| Formula | System | Theory | Remark | Gallium-71 quadrupolar coupling C_Q [MHz] | EFG asymmetry parameter η |
|---|---|---|---|---|---|
| a-InGaZnO4 model prepared by cooling at 270 K/ps | Ga atom (bonded to 4 O; to 5 O without the defect; 2.34 Å from the defect) at an O vacancy holding one H (charge -1; as H on metal; the missing O was bonded to 2 In and 2 Ga; nearest metals Ga at 1.8 Å, Ga at 2.3 Å, In at 2.5 Å, Zn at 3.4 Å and In at 3.5 Å) | r²SCAN | such values missed their lab check; a learned potential made the glass; the structure isn't a minimum in HSE06; it may ionize in a larger cell; metals trap two of the electrons, and in HSE06 such forms are almost never as stable as charge +1; includes a lasting rearrangement of the glass | -22.5 | 0.62 |